DFT results

At the HSE level, CuCd₂GaTe₄ (copper cadmium gallium telluride) in No. 121 shows a hole effective mass (harmonic mean over directions) of 0.222 mₑ.

According to HSE, the intermetallic Mg₅Y (101̄0) surface in No. 155 (8.0 Å film) has a density of states within about 0.2 eV of the Fermi energy of 0.572 states/eV per atom.

At the r²SCAN+D3(BJ)-ATM level, Na₂IrF₆ (sodium iridium fluoride) in No. 162 shows a highest spin moment of any atom of 0.604 μB.

According to r²SCAN, a 2D sheet of FMnSe in No. 156 (1 layer) has a magnetic moment per atom of 1.33 Bohr magnetons per atom.